Computed values

At the CCSD(T)//ωB97X-D3(BJ) level, gaseous SbH2(OSiMe3) (name: dihydrido(trimethylsiloxo)antimony) (remark: not checked against measurements) shows a vertical ionization energy of 9.54 eV, an adiabatic ionization energy (the cation is in loosely held pieces) of 8.34 eV, an adiabatic electron affinity of 0.30 eV and an anion vertical detachment energy of 2.02 eV.